First-principles data

Calculations on Hf2ZrSSe5 [P3m1] with vdW-DF-C09 yield a formation energy of -1.47 eV/atom.